At the r2SCAN level, Ba5In4Te4S7 in Imm2 shows a max. principal κ$_L$ (300 K, BTE, r2SCAN) of 1.92 W/mK. According to r2SCAN, ZnHg$_2$Se$_3$ in Imm2, orthorhombic has a mean atomic volume of 27.0 A^3/atom. At the BSE on r²SCAN level, wolframite-type TaScO$_4$ shows an O K-edge XLD of 2.06 Mb and a redshift of the first oxygen K-edge peak from the conduction band onset by the Bethe-Salpeter equation of 1.7 eV. At the Boltzmann equation in r²SCAN level, AuAgO$_2$ in C2/m, monoclinic (temperature: 300) shows a κ$_l$,avg at T = 300 K (r²SCAN) of 10.07 W/mK, a 300 K lattice thermal conductivity (LTC) in the lowest-κ direction from r2SCAN Boltzmann transport calculations of 0.81 W/mK, an anisotropy factor κ$_{lat}$(max)/κ$_{lat}$(min) at T = 300 K from the BTE with the r2SCAN meta-GGA of 28.69, a mean relative phonon linewidth at 300 K (BTE, r2SCAN) of 2.86 % and a fraction of the phonon thermal conductivity carried by interband tunneling at 300 K (r2SCAN BTE) of 1.45 %. At the r²SCAN+rVV10 level, Pd$_3$Ca$_2$(011) in Immm, orthorhombic shows an E$_{surf}$ of 1.17 J/m². At the r2SCAN level, HfCa$_4$N$_4$(100) in P-1, triclinic shows an E$_{surf}$ of 1.18 J/m². According to r2SCAN, Pd6Ag3Ge in P21/m has a formation energy from the elements of -0.20 eV atom⁻¹. At the r2SCAN level, KAgZrTe3 in Cmcm shows a bulk modulus B$_0$ of 27 GPa. According to r2SCAN, Al$_4$YLa in F-43m, cubic has a degree of cancellation of the positive thermal expansivity contribution by negative-γ phonon modes at T = 300 K (r2SCAN meta-GGA) of 0.00 % and a mean linear thermal expansion coefficient at 300 K within the full quasi-harmonic approximation (r2SCAN) of 12.0 ppm/K. According to r2SCAN, ZnCo$_2$Si in P4/mmm, tetragonal has a bulk modulus B$_0$ of 197 GPa. According to BSE on r²SCAN, CuK$_2$Cl$_5$ in I4mm, tetragonal has a Cl K-edge XLD of 0.19 Mb and a redshift of the first chlorine K-edge peak from the conduction band onset by the Bethe-Salpeter equation of 1.1 eV. At the Boltzmann equation in the hybrid HSE06 level, Ho$_2$BaO$_4$ in Pnma, orthorhombic shows a proportion of lattice thermal conductivity due to interband phonon tunnelling at 300 K (Boltzmann transport, HSE06) of 6.96 %, an anisotropy factor κ$_{lat}$(max)/κ$_{lat}$(min) at T = 300 K from the BTE with the HSE06 hybrid functional of 2.43, a phonon thermal conductivity κ$_{ph}$ in the direction where it is lowest, from the Boltzmann equation with HSE06 at 300 K of 3.71 W/mK, a HSE06-BTE average phonon linewidth normalized by frequency at 300 K of 2.38 % and an average lattice thermal conductivity at 300 K (HSE06) of 5.65 W/mK. At the r²SCAN+U level, Sc$_8$Ni$_2$BaO$_{15}$ in Cmc2$_1$, orthorhombic shows a bulk modulus B$_0$ of 155 GPa. At the r²SCANh level, Pb4SnTeS4 in R3m shows a mean atomic volume of 27.6 A^3/atom. At the r2SCAN level, ScRhGe in P-62m shows a formation energy from the elements of -1.06 eV atom⁻¹. At the r2SCAN level, ZnHgS$_2$ in R3m, rhombohedral shows a calculated minimum direct band gap of 0.79 eV.